GdSi, film, in (010) orientation,, around 8 Å in thickness / hybrid DFT (HSE06) / work function: 3.2 eV
trigonal C$_3$Nb$_2$TaW$_3$ (space group P3m1), neutral Nb-on-Ta antisite (Nb$_{\mathrm{Ta}}$), 36-atom supercell, elemental reference states / SG4 (remark: doubtful: it includes the strain energy of another functional's geometry) / formation energy: 0.1 eV
MgScAlO4 (space group Imma) / DD-RSH-CAM / computed widest gap near the Fermi level: 7.441 eV / computed gap between filled and empty levels: 7.441 eV
orthorhombic Cr$_3$N$_4$Nb$_4$W (space group Amm2), neutral vacant Cr site (Va$_{\mathrm{Cr}}$) (14-fold site), 24-atom supercell, elemental reference states / DFT (LDA) (remark: doubtful: it includes the strain energy of another functional's geometry) / formation energy: 3.4 eV
trigonal CaSi$_2$SrZn$_2$ (space group P$\bar{3}$m1), neutral vacant Sr site (Va$_{\mathrm{Sr}}$), 24-atom supercell, elemental reference states / DFT (r2SCAN) / formation energy: 3.6 eV
MoVSe2Te2 (space group Pm), sheet, 3 layers / hybrid DFT (HSE06) (remark: doubtful) / work function: 6.0 eV
monoclinic Ge$_5$Nb$_2$SiW (space group C2) / DFT-PBEsol / formation energy: -0.3 eV per atom
monoclinic CGe$_2$La$_2$Ru$_2$ (space group C2/m), substitutional Ca on the La site (Ca$_{\mathrm{La}}$), on 1 of 8 sublattice sites / r2SCAN+SOC (remark: doubtful: it includes the strain energy of another functional's geometry) / substitution energy: 0.7 eV